| Formula | Symmetry | Theory | Result | observed |
|---|---|---|---|---|
| Sr2Zn7Al | P-4m2, No. 115 | r²SCAN | theoretical density 5.45 g/cm3; energy above the convex hull of competing phases 18 meV atom⁻¹; cohesive energy Ec 2.01 eV per atom; D(EF) 0.45 per eV per atom | - |
| In2O3 | Pnma, No. 62 | r²SCAN+rVV10 | theoretical density 7.93 g/cm3; energy above the convex hull of competing phases 204 meV atom⁻¹; cohesive energy Ec 4.47 eV per atom | In2O3 (Ia-3): cohesive energy 4.49 eV per atom; In2O3 (cubic, Ia-3): density 7.18 g/cm³ (298 K) |
| EuGe2-type CaSi2 | - | vdW-DF-cx | theoretical density 2.54 g/cm3; energy above the convex hull of competing phases 14 meV atom⁻¹; D(EF) 0.18 per eV per atom | CaSi2 (C12, R-3m): density 2.5 g/cm³ |
| BiTaO4 | Pbcn | r²SCAN+rVV10 | theoretical density 8.93 g/cm3; energy above the convex hull of competing phases 36 meV atom⁻¹; cohesive energy Ec 6.15 eV per atom | BiTaO4 (phase not stated): density 9.149 g/cm³ (from XRD lattice parameters) |
| LaInS3 | Pnma, No. 62 | r²SCAN | theoretical density 5.23 g/cm3; energy above the convex hull of competing phases 20 meV atom⁻¹; cohesive energy Ec 4.67 eV per atom | LaInS3 (orthorhombic, Pbam): density 4.65 g/cm³ (directly measured density) |
| FeSbSe | P2_1/c, No. 14 | rev-vdW-DF2 | theoretical density 7.86 g/cm3; energy above the convex hull of competing phases -79 meV atom⁻¹ | density 7.65 g/cm³ (arsenopyrite type, 298 K, X-ray density) |
| Li5Sn2 | R-3m, No. 166 | r²SCAN+rVV10 | theoretical density 3.62 g/cm3; energy above the convex hull of competing phases -1 meV atom⁻¹; cohesive energy Ec 2.59 eV per atom; D(EF) 0.15 per eV per atom | density 3.54 g/cm³ (rhombohedral, from lattice constants) |
| Ta2SbO6F | Imma, No. 74 | r²SCAN | theoretical density 7.03 g/cm3; energy above the convex hull of competing phases 166 meV atom⁻¹; cohesive energy Ec 6.20 eV per atom | - |
| HfS3 | P2_1/m, No. 11 | r²SCAN+rVV10 | theoretical density 5.58 g/cm3; energy above the convex hull of competing phases -39 meV atom⁻¹; cohesive energy Ec 5.37 eV per atom | density 5.7 g/cm³ |
| sillimanite (Al2SiO5) | Pnma, No. 62 | r²SCAN+rVV10 | theoretical density 3.26 g/cm3; energy above the convex hull of competing phases 17 meV atom⁻¹; cohesive energy Ec 6.57 eV per atom | density 3.23 g/cm³ (sillimanite, mineral specific gravity) |
| hexagonal RhB | - | r²SCAN | theoretical density 9.34 g/cm3; energy above the convex hull of competing phases -64 meV atom⁻¹; cohesive energy Ec 6.23 eV per atom; D(EF) 0.13 per eV per atom | - |
| Sc2AlSi2 | P4/mbm | r²SCAN+rVV10 | theoretical density 3.33 g/cm3; energy above the convex hull of competing phases -26 meV atom⁻¹; cohesive energy Ec 5.12 eV per atom; D(EF) 0.31 per eV per atom | - |
| MgZn3O4 | Cm | r²SCAN+rVV10 | theoretical density 5.04 g/cm3; energy above the convex hull of competing phases 31 meV atom⁻¹; cohesive energy Ec 4.26 eV per atom | - |
| TlHClF | Ima2, No. 46 | optB86b-vdW | theoretical density 5.21 g/cm3; energy above the convex hull of competing phases 22 meV atom⁻¹ | - |
| Hg2ZnSe3 | Cc | r²SCAN+rVV10 | theoretical density 7.33 g/cm3; energy above the convex hull of competing phases 23 meV atom⁻¹; cohesive energy Ec 2.30 eV per atom | - |
| YCu2 | I4/mmm, No. 139 | r²SCAN | theoretical density 6.87 g/cm3; energy above the convex hull of competing phases 106 meV atom⁻¹; cohesive energy Ec 4.11 eV per atom; D(EF) 0.41 per eV per atom | - |
| ScZr2Bi | Cmcm, No. 63 | r²SCAN | theoretical density 7.43 g/cm3; energy above the convex hull of competing phases -25 meV atom⁻¹; cohesive energy Ec 4.88 eV per atom; D(EF) 0.92 per eV per atom | - |
| Ba2TiO4 | P2_1/c, No. 14 | r²SCAN | theoretical density 5.16 g/cm3; energy above the convex hull of competing phases -22 meV atom⁻¹; cohesive energy Ec 6.15 eV per atom | density 5.3 g/cm³ (pycnometric) |
| Na2CdIn | Pmma, No. 51 | r²SCAN | theoretical density 4.72 g/cm3; energy above the convex hull of competing phases 0 meV atom⁻¹; cohesive energy Ec 1.60 eV per atom; D(EF) 0.33 per eV per atom | - |
| BaPb(BO3)2 | R-3, No. 148 | r²SCAN | theoretical density 5.59 g/cm3; energy above the convex hull of competing phases -8 meV atom⁻¹; cohesive energy Ec 5.75 eV per atom | - |
| monoclinic perovskite BiMnO3 | C2/c, No. 15 | r²SCAN | theoretical density 8.50 g/cm3; energy above the convex hull of competing phases 36 meV atom⁻¹; cohesive energy Ec 4.48 eV per atom | BiMnO3 (perovskite): density 8.43 g/cm³ (from unit-cell volume) |
| PaCl5 | C2/c, No. 15 | rev-vdW-DF2 | theoretical density 3.76 g/cm3; energy above the convex hull of competing phases -194 meV atom⁻¹ | density 3.74 g/cm³ (monoclinic) |
| Ba4Zr3O10 | I4/mmm, No. 139 | r²SCAN+rVV10 | theoretical density 6.16 g/cm3; energy above the convex hull of competing phases 0 meV atom⁻¹; cohesive energy Ec 6.83 eV per atom | - |
| Y2FeCrO6 | P2_1/c, No. 14 | r²SCAN+U | theoretical density 5.70 g/cm3; energy above the convex hull of competing phases 6 meV atom⁻¹ | - |